Simulation summary

Si2CN4 (Aea2), Sb on Si's site / DD-RSH-CAM (remark: this charge state isn't settled) / nearest-neighbor Sb-N distance (charge state +1) 1.90 Å / antimony displacement from the lattice site in the +1 charge state 0.14 Å / nearest-neighbor Sb-N distance (charge state -1) 2.07 Å / antimony displacement from the lattice site in the -1 charge state 0.60 Å / nearest-neighbor Sb-N distance (charge state -2) 2.11 Å / antimony displacement from the lattice site in the -2 charge state 0.93 Å
Al$_3$N$_4$Y (Cm, No. 8), substitutional antimony impurity at the aluminum site, ordered compound, not a random alloy, Wyckoff site 2a, 4 × N at d$_{avg}$ = 1.96 Å / HSE / nearest-neighbor Sb-N distance (charge state +2) 2.00 Å / antimony displacement from the lattice site in the +2 charge state 0.05 Å / nearest-neighbor Sb-N distance (charge state 0) 2.09 Å / antimony displacement from the lattice site in the 0 charge state 0.16 Å / nearest-neighbor Sb-N distance (charge state -2) 2.22 Å / antimony displacement from the lattice site in the -2 charge state 0.47 Å